(001)-oriented LaBiO4 surface [C2/c], 10.3 Å film by BLYP => E_vac − E_VBM 5.5 eV
W3Mo [C2/m], Vac_W^{0} (site 3 of 3), 32-atom cell by DFT-PBEsol => density of electronic states g(E) within roughly 0.4 eV on either side of the Fermi level 0.528 states/eV per atom
samarium orthovanadate, (101) slab, about 9 Å thick by r2SCAN+SOC => magnetic moment per atom 0.8 μ_B/atom
La9Co2Sn3 [P-3m1], Vac_La^{0} (14-fold site), 28-atom cell by hybrid DFT (HSE06) => density of electronic states g(E) within roughly 0.4 eV on either side of the Fermi level 0.702 states/eV per atom